{"formula": "ordered Hf1.5Ti0.5MoC2N", "sg": "No. 5", "xc": "DFT-HSE06", "remark": "doubtful: the cell and its end members may not have kept one structure", "energy of mixing from Hf2MoC2N and Ti2MoC2N in the Imm2 structure [meV/atom]": 3.466}